DFT results

[r²SCAN-L] Ta3HfO8 (tantalum hafnium oxide) [I4/mmm]: theoretical band gap = 0.00 eV